| crystal | symmetry | case | theory | remark | result |
|---|---|---|---|---|---|
| AuGa2 | - | film with its surfaces parallel to the (111) planes, about 10 Å thick, with Zn for the outermost Ga | PBEsol | doubtful | vacuum work function 4.2 eV |
| trigonal Ga2AlSb3 | P31m | Bi at the Sb position (next to 4 Ga), 1 in 18 | SevenNet-0 (machine-learned potential) | - | substitutional energy 0.3 eV |